Simulation summary

Task: estimate the DFT (PBEsol) result for Zr3CN2 (I4/mmm).
Answer: electrical resistivity at 300 K 13 micro-ohm cm

Task: estimate the DFT (PBEsol) result for LaOs2Si2 (I4/mmm).
Answer: electrical resistivity at 300 K 17 micro-ohm cm

Task: estimate the DFT (PBEsol) result for Ba3Rh4Pb4 (I-43m).
Answer: electrical resistivity at 300 K 113 micro-ohm cm

Q: What does DFT (r2SCAN) give for RbIrSn2 (Cmcm)?
A: The electrical resistivity at 300 K is 56 micro-ohm cm.